Calculated properties

Q: What does PBEsol at r2SCAN's lattice give for magnesium on the gallium site in GaN (trigonal C_3v center, charge q = -1)?
A: The mean distance from Mg to 4 N neighbours (for the defect's Mg) is 2.039 Å.

Task: estimate the r2SCAN+rVV10 result for a loss peak (mostly the O-H stretch of hydrogen-bonded OH bonded to Hf and Si) in the infrared difference spectrum (after less before, reacting groups only, field normal to the surface, 20 cm-1 line width) of the step O-HfBr3* + H2S → O-HfBr2(SH)* + HBr (earlier: HfBr4 binds at O-H and loses Br as HBr) on low-cristobalite SiO2(101) (single-silanol coverage: 4.9 nm⁻²) (cell covering 1.6 square nanometres) (remark: such values missed their lab check in r2SCAN+rVV10; the product may have lower forms).
Answer: harmonic wavenumber 3511 cm-1

Task: estimate the HSE06 result for the complex formed by nitrogen on the oxygen site and niobium on the hafnium site in monoclinic HfO2 (No. 14) (charge -1, spin 1/2, on the O site with 4 Hf at a mean 2.20 Å, about C1 symmetry, nucleus: O with 2 Hf at 2.03 to 2.12 Å and 1 Nb at 2.10 Å, 2.1 Å from the atom with the most spin) (remark: the sign means little, as η is near 1).
Answer: quadrupole coupling eQVzz/h of ¹⁷O 1.37 MHz and field-gradient asymmetry η 0.93

Task: estimate the r2SCAN + T-matrix result for Er on In's site in ZnInGaO4 (R3m) (ordered model, neutral) (remark: not checked against measurements; the real, disordered material conducts heat much less well).
Answer: lowest resonant phonon-scattering frequency (sharp or broad, from the scattering phase shifts) 1.9 THz

Q: What does HSE06 (relaxed in HSE06) give for a substitutional fluorine impurity (F_O) in amorphous In-Ga-Zn-O of composition In:Ga:Zn = 1:3:6 (O site, d(O–Zn) = 1.92, 1.97 Å, d(O–Ga) = 2.03 Å and d(O–In) = 2.23 Å in the defect-free cell) (remark: a learned potential made the glass; not checked against measurements; one site in one model; a lower form of another sort isn't counted)?
A: The Fermi level, counted upwards from the conduction band minimum, at which the ion takes two electrons and parts into a neutral O vacancy and a distant ion (charge +1) is 0.39 eV.

Task: estimate the r²SCAN result for a Ga atom (bonded to 4 O; 3.22 Å from the defect) at interstitial H (charge +1; as a hydroxyl; nearest metals Ga at 2.5 Å, In at 2.6 Å, In at 2.8 Å, In at 2.8 Å and In at 3.1 Å) in amorphous In-Ga-Zn-O (In:Ga:Zn = 2:3:1) (remark: not checked against measurements; a learned potential made the glass; without the cell's charged background, about 0.2 eV higher per unit of positive charge; with the core hole its sign may differ).
Answer: initial-state Ga 1s binding-energy shift (relative to its element's mean in the defect-free film) -0.24 eV and initial-state Ga 1s binding-energy shift (relative to the same atom without the defect) 0.08 eV

Q: What does r²SCAN give for Nd-substituted polar orthorhombic HfO2 with Nd on 6.25% of cation sites and 1.56% of the O sites vacant to compensate it (+2% biaxial strain relative to the polar phase's (111) plane, lowest-energy orientation for this phase, one Hf30Nd2O63 SQS cell) (remark: not checked against measurements)?
A: The energy relative to the polar Pca21 film is 0.0 meV per formula unit.

Task: estimate the PBEsol ΔSCF on r2SCAN+rVV10 geometries result for an F atom (bonded to 3 Ta of the surface; one of 2 alike) of reacted XeF2 (split into Xe (with no bond to the surface) and 2 × F (on Ta)) on bare Ta(110) (coverage 0.81 per nm²) (remark: not checked against measurements; other products may be lower).
Answer: core-level F 1s binding-energy shift (relative to F bonded to Xe in gaseous XeF2, after adding the adsorbate-free surface's work function) -1.14 eV

Task: estimate the RPBE on rescaled r2SCAN geometries result for F bound to the C vacancy in WC (No. 187) (F with 6 W and 8 C neighbors) (remark: not checked against measurements).
Answer: binding energy of interstitial F to the vacancy (positive if they attract, without zero-point energy) 4.24 eV and binding energy of interstitial F to the vacancy (positive if they attract, with zero-point energy from r2SCAN) 4.30 eV

Task: estimate the r2SCAN+rVV10 on rev-vdW-DF2 geometries result for an ordered monolayer of the phosphonic acid C12H11O3P (R-PO(OH)2 → RPO3H* + H*, R = biphenyl-4-yl, H* on a surface anion) on bare AlN(10-10) (3.24 molecules per nm², 1 per cell) (remark: this kind of calculation missed its lab check; such changes were mostly too negative; protons moved, so the layer isn't quite the equation's product).
Answer: change in work function on coating (the step in the vacuum level, with no band bending) 1.19 eV

Task: estimate the HSE06 (partly with r2SCAN force constants) + T-matrix and Boltzmann transport result for an interstitial tantalum atom in cubic BP (1×10²⁰ cm⁻³ of defects in the +1 charge state, neglecting phonon-carrier scattering) (remark: the same calculation in r2SCAN missed its lab check on dopants that give free carriers; from a small supercell, whose images affect the defect strongly).
Answer: mean phonon-defect scattering rate from the force-constant change alone (1.5 THz) 1.2 ns⁻¹, mean phonon-defect scattering rate from the force-constant change alone (2 THz) 4.4 ns⁻¹, mean phonon-defect scattering rate from the force-constant change alone (3 THz) 39 ns⁻¹, mean phonon-defect scattering rate from the force-constant change alone (4 THz) 190 ns⁻¹, mean phonon-defect scattering rate from the force-constant change alone (6 THz) 200 ns⁻¹ and mean phonon-defect scattering rate from the force-constant change alone (8 THz) 220 ns⁻¹

Task: estimate the ωB97M-V//ωB97X-D3(BJ) result for the homogeneous gas reaction CrO2Cl2 + CH3 → CrO2Cl + CH3Cl (abstraction route) (remark: this method missed its lab check on activation energies).
Answer: activation enthalpy at 298 K (from separated reactants, doublet path) 6.1 kJ/mol

Q: What does r²SCAN give for a Ga atom (neighbours O at 1.86, 1.86, 1.96, 1.97 and 1.99 Å; nearest metal Zn at 2.87 Å; 3.83 Å from the defect) at an O vacancy (charge +2; the missing O was bonded to 2 Ga and 1 Zn; nearest metals Ga at 2.2 Å, Zn at 2.5 Å, Ga at 2.9 Å, Ga at 3.0 Å and Ga at 3.2 Å) in amorphous In-Ga-Zn-O (In:Ga:Zn = 1:4:1) (remark: such values missed their lab check; a learned potential made the glass; includes a lasting rearrangement of the glass)?
A: The quadrupole coupling C_Q of ⁷¹Ga is -14.3 MHz and the field-gradient asymmetry η is 0.69.

Q: What does rev-vdW-DF2 give for a vacancy of B beside O on N's site in free-standing monolayer h-BN (remark: a lower bound, as the guest's own compounds aren't counted; not checked against measurements)?
A: The formation energy when neutral (B-rich, with O from O2 gas) is 2.77 eV and the formation energy when neutral (N-rich, with O from O2 gas) is 2.77 eV.

Task: estimate the HISS result for an interstitial hydrogen atom in rutile TiO2 (total magnetization (μB): 0 for q = +1, 1 for q = 0) (remark: depends on the cell's size; such values missed their lab check).
Answer: vertical photoionization energy (electron release from charge 0) 1.93 eV

Task: estimate the HSE06 on r2SCAN+rVV10 geometries result for a parallel bilayer of Bi2Te3 in AbCaB CaBcA stacking (atomic planes listed from the bottom, A/B/C for anions and a/b/c for cations) (remark: not checked against measurements).
Answer: theoretical band gap 1.1 eV

Q: What does HSEsol give for the complex formed by beryllium on the silicon site and sulfur on the carbon site in 4H-SiC (No. 186) (lowest formation energy configuration for each q) (remark: not checked against measurements)?
A: The lowest principal value of the elastic dipole (positive if it expands the crystal) (charge 0) is 8.9 eV, the middle principal value of the elastic dipole (positive if it expands the crystal) (charge 0) is 9.7 eV and the highest principal value of the elastic dipole (positive if it expands the crystal) (charge 0) is 9.8 eV.

Task: estimate the r2SCAN+rVV10 result for a single Na adatom on bare Si(100), with buckled dimers (p(2×2)) (remark: this method missed its lab check on metal adatoms; probably depends on the cell's size).
Answer: adsorption energy from the free atom (negative if bound) -2.397 eV

Task: estimate the HISS + one-dimensional multiphonon theory with HSE06 coupling result for an interstitial gold atom in GaAs (total magnetic moment 1 μB for q = 0 and 0 μB for q = -1, metastable configuration at q = -1) (remark: one charge is never the lowest (negative U); such values missed their lab check badly, and real capture can be far faster).
Answer: direct multiphonon capture cross-section at 300 K (electron capture at charge 0) 1.7e-14 cm²

Q: What does B3LYP-D4/C-PCM give for the first TS of OH⁻ cleaving the Ge–Si bond of Ge(SiH3)3–SiH3, a SiGe cluster, with N(CH3)4⁺ present, in aqueous solution (3 further explicit waters, etchant at 1 mol/L, its parts already together, direct path with no adduct; at this point: Ge-O forms and Ge-Si breaks)?
A: The Ge-Si distance (bond to the leaving group) is 2.564 Å, the magnitude of the imaginary frequency is 71 cm-1, the Ge-O distance (forming bond) is 2.288 Å and the angle between the forming bond and the bond to the leaving group is 177 degrees.

Task: estimate the HSE06+D3(BJ) result for O_i near the a-Al2O3/1L-MoS2 interface (interface 1, depth 5.5 Å into a-Al2O3, CN(Al) = 2 and CN(O) = 1 for charge +1, CN(Al) = 3 for charge -2) (remark: one site in one model).
Answer: net spin moment (charge state +1) 1 μB, length of the O atom's shortest bond, to O (charge state +1) 1.296 Å, intrinsic atomic orbital (IAO) charge of the O atom (charge state +1) -0.11 e and largest Hirshfeld spin of one atom, on O (charge state +1) 0.50 μB

Task: estimate the HSE06 result for B on Si's site next to La on Hf's site in HfSiO4 (I41/amd) (in its lowest form at each charge) (remark: not checked against measurements).
Answer: change in formation energy at a hydrostatic volume change of -1.5% (charge 0) 262 meV, change in formation energy at a hydrostatic volume change of +1.5% (charge 0) -272 meV, change in formation energy at -2% biaxial strain in the (001) plane (charge 0) 296 meV, change in formation energy at +2% biaxial strain in the (001) plane (charge 0) -403 meV, change in formation energy at -1% strain under uniaxial stress along [100] in the most favourable orientation (charge 0) 72 meV and change in formation energy at +1% strain under uniaxial stress along [100] in the most favourable orientation (charge 0) -85 meV

Q: What does r2SCAN with a full core hole give for an O atom (neighbours In at 2.17 Å (which has 5 O), In at 2.18 Å (6 O), In at 2.20 Å (6 O), In at 2.26 Å (6 O)) in amorphous In-Zn oxide (In:Zn = 2:1) (defect-free, quenched sample 4, 1 eV broadening, energy scale calibrated to ZnO's measured peak) (remark: such values missed their lab check; a learned potential made the glass)?
A: The onset of the O K-edge absorption (where the cross-section reaches 0.25 Mb) is 531.61 eV, the centroid of the O K-edge absorption (over 528 to 548 eV) is 538.24 eV, the peak energy of the O K-edge absorption (1st of 3 peaks) is 533.6 eV, the peak energy of the O K-edge absorption (2nd of 3 peaks) is 538.8 eV and the peak energy of the O K-edge absorption (3rd of 3 peaks) is 546.6 eV.

Task: estimate the r²SCAN result for fluorine on the oxygen site in rhombohedral LaAlO3 (remark: this charge state isn't settled).
Answer: distance from the F atom to its nearest neighbour, Al (charge 0) 2.01 Å and displacement of the F atom from the lattice site (charge 0) 0.11 Å